Simulation summary

## CaEu(OH)2Cl2 (space group P3m1), Mössbauer signal from 151Eu nuclei
DFT (r2SCAN) results
Eu IS vs. EuF3: -12.6 mm/s
Mössbauer quadrupole coupling of europium: 18.58 mm/s
principal EFG component Vzz at the Eu site: 14.8 ×10²¹ V/m²
η of the EFG at Eu: 0.00

## Zr2Ru5AlB2 (zirconium ruthenium aluminum boride) (space group P4/mbm)
DFT (r2SCAN) results
density of states at the Fermi level: 0.54 per eV per atom

## Ba4Zn2Al3 intermetallic (space group C2/m)
DFT (r2SCAN) results
NN Zn–Al separation: 2.64 Å
Al–Al nearest-neighbor distance: 2.69 Å
NN Ba–Zn separation: 3.43 Å

## C10H16N4O2 (space group P-1)
hybrid DFT (HSE06) results
calculated minimum direct band gap: 5.35 eV
calculated energy gap including spin-orbit interaction: 5.33 eV

## LaPtGe3 (lanthanum platinum germanide) (space group P2/m)
DFT (r2SCAN) results
average interband contribution to Im(ε) in the 800–2500 nm range: 29

## CaAg4ZnGa2 (space group R-3m)
DFT (r2SCAN) results
principal EFG component Vzz at the Ca site: -0.19 ×10²¹ V/m²
η of the EFG at Ca: 0.00
absolute value of eQV_zz/h at the calcium nucleus: 0.191 MHz
highest-frequency Ca NQR line: 0.041 MHz
principal EFG component Vzz at the Zn site: 0.56 ×10²¹ V/m²
η of the EFG at Zn: 0.00

## Sr2CrPuO6 (space group P-1)
r2SCAN+U results
average Sr Bader charge: 1.62 e
average Cr Bader charge: 1.90 e
average Pu Bader charge: 2.50 e
average O Bader charge: -1.27 e

## Sr3Pd7Si2 (strontium palladium silicide) (space group R-3m)
DFT (r2SCAN) results
unscreened Drude plasma energy: 3.41 eV
smallest eigenvalue of the unscreened plasma frequency tensor: 2.78 eV
position of the lowest plasmon resonance: 21.22 eV
plasmonic quality factor −ε1/ε2 at 633 nm: 0.22
solar absorptivity of the opaque material: 41 %
visible light transmittance of a 10 nm film: 33 %

## CaCo2GeN (space group Cmcm)
DFT (r2SCAN) results
density of states at the Fermi level: 0.32 per eV per atom

## LiCrPO4 (space group P21/m)
r2SCAN+U results
conduction-band effective mass: 11.00 m₀

## K4TlBr5 (potassium thallium bromide) (space group Immm)
r2SCAN+rVV10 results
DOS effective mass md* of the conduction band: 1.7 m₀
effective DOS Nc (T = 300 K): 5.8e+19 cm^-3
energy distance from the lowest conduction band to the next: 0.04 eV
effective mass of a hole (m*h): 0.94 m₀
valence band DOS mass: 4.7 m₀
VB effective density of states at 300 K: 2.5e+20 cm^-3

## Na2ZrGeO5 (space group P21/c)
DFT (r2SCAN) results
4d-projected electron count per Zr site in the occupied bands: 1.8
zirconium 4d band centre (filled states only, valence band top at zero): -2.96 eV
4s-projected electron count per Ge site in the occupied bands: 0.5
germanium 4s band centre (filled states only, valence band top at zero): -6.85 eV
4p-projected electron count per Ge site in the occupied bands: 1.0
germanium 4p band centre (filled states only, valence band top at zero): -3.97 eV